Simulation summary

Crystal  Space group  Theory  Remark  Heat of formation [eV/atom]  experiment
rhombohedral LaLiSe2  R-3m  PBEsol+D3  -  -1.8  -
tetragonal Bi3O2S3  I4/mmm  HSE06+D3(BJ)  -  -0.8  -
Cu3SbTeS3  R3m  PBEsol  -  -0.2  -
Cd5HgZn2S8  P3m1  r²SCAN  -  -0.8  -
rhombohedral GaIn3La4  R-3m  PBEsol  -  -0.5  -
InGaSe3  Cc  PET-OMat-S (machine-learned potential)  -  -0.6  -
rhombohedral SiTa5  R-3m  r²SCAN  -  -0.1  SiTa5 (phase not stated): formation enthalpy = -135 kJ/mol (298 K)
orthorhombic Al2CuGa2InO8  Imm2  MACE-MPA-0 (machine-learned potential)  -  -2.1  -
trigonal CsF6SnTl  P312  vdW-DF3-opt2  -  -2.6  -
hexagonal Te2W  P-6m2  rVV10  -  0.0  Te2W (Pmn21): formation enthalpy = -38 kJ/mol (single crystal, 298.15 K, fluorine combustion calorimetry)
orthorhombic Cd2InN4P  Pmn21  r2SCAN+D4  doubtful: it includes the strain energy of another functional's geometry  -0.3  -
BaSrOsH6  F-43m  PET-OMat-S+D3(BJ) (machine-learned potential)  -  -0.6  -
monoclinic O2S2Sb4SeTe  Cm  rev-vdW-DF2  doubtful: it includes the strain energy of another functional's geometry  -0.7  -
rhombohedral S3Se5Zn8  R3m  r²SCAN  -  -0.9  -
tetragonal CGe2Si3  I-4m2  HSE06  -  0.3  -
cubic BeCd3S4  P-43m  PBEsol  -  -0.7  -
Ti2WNi  Fm-3m  PET-OMat-S (machine-learned potential)  -  -0.2  -
rhombohedral CdHg3MgTe5  R3m  WC  doubtful: it includes the strain energy of another functional's geometry  -0.3  -
CuInSb  P3m1  MS2  doubtful: it includes the strain energy of another functional's geometry  0.1  -
AuHg2GaTe4  I-42m  MACE-MPA-0 (machine-learned potential)  -  -0.2  -
TeAsBr  P3m1  r2SCAN+D3(BJ)  -  -0.3  -
BaMgPtGe2  I-4m2  optB88-vdW  -  -0.7  -
hexagonal HfPd2Zn  P63/mmc  PET-MAD-S 1.6 (machine-learned potential)  -  -0.7  -
orthorhombic Al2O5Zr  Cmcm  r²SCAN  -  -3.4  -